crystal	space group	method	remark	energy of mixing from Pd3Sn and Cu3Sn in the Pm-3m structure [meV/atom]
Cu₂PdSn	P4/mmm, no. 123	r²SCAN+rVV10	doubtful: it includes the strain energy of another functional's geometry	-33.93